tetragonal Be<sub>2</sub>CdHgSe<sub>4</sub> (space group I-4) / r2SCAN / unit-cell parameter a 5.737 Å / c 10.82 Å / volumetric mass density 6.032 g/cc / mean NN distance 2.352 Å
FrRb2TaO4 (space group I-42m), +1% biaxial strain in the (001) plane / MN15-L / calculated lowest direct bandgap 3.266 eV
La2Rh3Al (space group R-3m) / PET-OMat-S (machine-learned potential) / elastic stiffness coefficient c<sub>44</sub> 21.97 GPa / ν<sub>H</sub> 0.333 / longitudinal sound velocity v<sub>l</sub> (polycrystalline) 4.315 km/s / polycrystalline transverse sound velocity 2.162 km/s / elastic-constant Debye temperature T<sub>D</sub> 268.5 K
rhombohedral Cd<sub>2</sub>Zn<sub>3</sub>SeTe<sub>4</sub> (space group R3m) / PET-OMAD-S+D3(BJ) (machine-learned potential) (remark: without LO-TO splitting) / ω<sub>max</sub>(Γ) 209 1/cm